First-principles data

Pt$_2$BiSbAs$_2$ (space group No. 4) was studied in TPSS (remark: doubtful: it includes the strain energy of another functional's geometry), where its mixing energy relative to PtSbAs and PtBiAs in the P213 structure equals 7.551 meV/atom.